Simulation summary

ωB97M-V/SMD//B3LYP-D4 with no outer waters predicts that the aqueous-phase conversion of [Bi(H₂O)₈]³⁺ to [Bi(C₂H₆O₇P₂)(H₂O)₆]⁺ by uptake of C₂H₆O₇P₂²⁻ and loss of 2 H₂O (ligand, in any protonation state: 1-hydroxyethane-1,1-diphosphonate) (remark: this method missed its lab check; the method's mean absolute error on like measurements is 8.1 log units) has a common logarithm of the equilibrium binding constant at 25 °C of 19.0 and a standard free energy of reaction (ΔG°_r, 25 °C) of -108.5 kJ/mol.
DD-PBE0 on HSE06 geometries predicts that the point defect Cu_Hf in monoclinic HfZrO₄ (Pc) (polar orthorhombic phase, Hf and Zr in alternate (001) planes, charge +2, spin 3/2, about C1 symmetry, nucleus: Hf with 7 O at 2.04 to 2.21 Å, 3.64 Å from the atom with the most spin) (remark: a lower, rearranged state exists) has an integrated spin magnetization in the atom's Voronoi volume of -0.018 electrons.
rev-vdW-DF2 gives monolayer H-MoTe2 on a polar monolayer of α-In2Se3-type Ga2S3 (1×1 on 1×1 cells, the polar layer strained to fit, as the polar layer's dipole switches from away from H-MoTe2 to toward it) (remark: not checked against measurements) a ΔE of 1.93 meV/Å², an ESP step change (top-side vacuum minus bottom-side vacuum) of 2.673 V, a change in the conduction band offset (H-MoTe2's edge minus the polar layer's) of -1.128 eV and a change in the mean electrostatic potential at H-MoTe2's atoms relative to the polar layer's of 1.214 V.
r2SCAN with HSE06 band edges predicts that the point defect Zn_Cu in cuprite Cu₂O (in the growth that favours it most, with chemical potentials relative to the elements of -1.71 eV for Zn and 0 eV for Cu) (remark: not checked against measurements) has a defect formation energy at the valence band maximum (q = +1) of 0.66 eV, a defect formation energy at the valence band maximum (q = 0) of 1.97 eV and a defect formation energy with E_F halfway between the VBM and CBM of 1.68 eV.
r2SCAN on r2SCAN+rVV10 geometries predicts that the reaction La-O + NH3 → La-NH2 + H-O of one molecule with one La-O bond in a-LaAlO₃ (at one 2.45 Å bond picked as typical, with the attacked La bonded to 6 O, and the leaving O to 1 Al and 3 La at angles of 99°, 112° and 121° to the bond) (remark: barely checked against measurements; a learned potential made the glass; other bonds change too; probably about 0.2 eV too low, to judge by coupled cluster on molecules; the search is unsure in glasses with a metal; the attacked bond doesn't fully break; a higher saddle may lie on the way) has an energy of the activated complex relative to the free gas and the bare glass of 2.21 eV and a transition-state energy above the molecule's lowest state beside the bond of 0.17 eV.
r2SCAN+rVV10 gives Ge(100) slab with HCl uptake of 6.3 molecules per square nanometre, built from the bare p(2×2) surface with buckled dimers (1.28 nm² cell) (remark: a rebuilt layer, which a real surface needn't reach; from a provisional projection) an avg. ICOHP (Ge–Ge back bonds, intact), before modification, surface Ge binding 1 added Cl of -4.92 eV and a mean ICOHP of the intact Ge–Ge back bonds after modification, for surface Ge bonded to 1 added Cl of -5.11 eV.
PBEsol gives a SrTiO₃/SrHfO₃ superlattice (perovskite structure, (110) orientation) (1 and 1 cation planes in turn, stress-free) (remark: not checked against measurements) an energy measured from the phase-separated perovskites 0.5 SrTiO₃ + 0.5 SrHfO₃ of 83.3 meV per formula unit.
HSE06 gives the V_Si–P_Ge pair in zinc blende SiGe (F4̄3m) (an ordered alloy, charge -1, spin 1, about C3v symmetry, nucleus: Si with 4 Ge at 2.40 to 2.43 Å, 2.43 Å from the atom with the most spin, mean of 6 alike) (remark: the ground state is unsure; the isotropic part lacks core polarization) a ²⁹Si isotropic hyperfine coupling constant of -16.8 MHz and an anisotropic ²⁹Si hyperfine constant b (A∥ = a + 2b) of -3.21 MHz.